Calculated properties

Crystal  System  Method  Remark  Result
thermal ALD of Ni2Al3 on Al-terminated Ni2Al3(10-11) using Ni(Me-amd)2 followed by Al(C2H5)3  doses: 10 Pa for 2 s then 100 Pa for 10 s, with 5 s purges, Me-amd: N,N'-dimethylacetamidinate  a mean-field microkinetic model on optB88-vdW//rev-vdW-DF2 (worse than guessing on published processes)  this model missed its lab check; growth from the precursor alone may be false; the precursor already loosens a ligand as it lands; the model has no sink for the precursor's carbon, so any that stays limits growth; saturation is unsure, as dense layers rebuild the surface; no growth of Ni2Al3, with solid C favoured; that may be false, as this functional puts deposition too far uphill; not yet steady  net Al growth per cycle at 100 °C 0.00 atoms/nm²; net Ni growth per cycle at 100 °C 0.037 atoms/nm²
thermal ALD of NiAl on Al-terminated NiAl(100) from Ni(dmap)2, then Al(CH3)2Cl, then H2  doses: 10 Pa for 2 s then 100 Pa for 10 s then 100 Pa for 10 s, with 5 s purges, dmap: 1-dimethylamino-2-propoxide  a mean-field microkinetic model on optB88-vdW//rev-vdW-DF2 (worse than guessing on published processes)  this model missed its lab check; growth from the precursor alone may be false; the precursor already loosens a ligand as it lands; the model has no sink for the precursor's carbon, so any that stays limits growth; saturation is unsure, as dense layers rebuild the surface; unlimited, CVD-like growth from an endless supply of gas, off the film's composition, with solid C favoured; not yet steady  net Al growth per cycle at 100 °C 0.033 atoms/nm²; net Ni growth per cycle at 100 °C 18 atoms/nm²; net Al growth per cycle at 200 °C 0.14 atoms/nm²; net Ni growth per cycle at 200 °C 0.22 atoms/nm²